AlCl3 on (1×1)-H/Co(0001), H at fcc sites, coverage 1.19 per nm², intact | r2SCAN+rVV10 | shortest adsorbate–surface Al–H distance 1.94 angstrom | largest change in d(Al–Cl) from the free to the adsorbed molecule 0.038 angstrom
AlCl3 adsorbed on Si(110), with one H on each top Si atom, coverage 0.80 per nm², intact | r2SCAN+rVV10 | shortest adsorbate–surface Al–H distance 1.89 angstrom | largest change in d(Al–Cl) from the free to the adsorbed molecule 0.027 angstrom